Calculated properties

r2SCAN predicts that CrPt2Sn4 (R-3m) has a mean Bader basin volume V_Bader of Cr of 14.2 Å3, a mean Bader basin volume V_Bader of Pt of 24.3 Å3 and a mean Bader basin volume V_Bader of Sn of 22.2 Å3.

r2SCAN gives In2ScTi (P4/mmm) a mean Bader basin volume V_Bader of Sc of 12.7 Å3, a mean Bader basin volume V_Bader of Ti of 15.6 Å3 and a mean Bader basin volume V_Bader of In of 27.5 Å3.

r2SCAN predicts that Sr4CdF10 (I4/m) has a mean Bader basin volume V_Bader of Sr of 16.2 Å3, a mean Bader basin volume V_Bader of Cd of 14.4 Å3 and a mean Bader basin volume V_Bader of F of 15.1 Å3.

r2SCAN predicts that Na8Ti5O14 (P-1) has a mean Bader basin volume V_Bader of Na of 8.1 Å3, a mean Bader basin volume V_Bader of Ti of 7.1 Å3 and a mean Bader basin volume V_Bader of O of 15.3 Å3.